Calculated properties

tetragonal FePtSnO6 (space group P42nm, tetragonal) by r²SCAN+U => log moment slope with log volume 0.21, hydrostatic bulk modulus 214 GPa
tetragonal CaTi2Bi2O (space group P4/mmm, tetragonal) by DFT (r2SCAN) => log moment slope with log volume 2.19, hydrostatic bulk modulus 68.4 GPa
tetragonal YbMo2Al4 (space group I4/mmm, tetragonal) by DFT (r2SCAN) => log moment slope with log volume -0.03, hydrostatic bulk modulus 134 GPa
orthorhombic Mn2ZrTaO8 (space group Cmmm, orthorhombic) by r²SCAN+U => log moment slope with log volume 0.60, hydrostatic bulk modulus 197 GPa
Mn2Al3Si2 (space group Cm) by DFT (r2SCAN) => log moment slope with log volume 12.2, hydrostatic bulk modulus 123 GPa
triclinic Cr6CN3 (space group P1, triclinic) by DFT (r2SCAN) => log moment slope with log volume 1.41, hydrostatic bulk modulus 157 GPa
thiospinel CuTi2S4 (space group Fd-3m) by DFT (r2SCAN) => log moment slope with log volume 3.55, hydrostatic bulk modulus 100 GPa
Nb7Fe3B8 (space group P6/mmm) by DFT (r2SCAN) => log moment slope with log volume 1.40, hydrostatic bulk modulus 256 GPa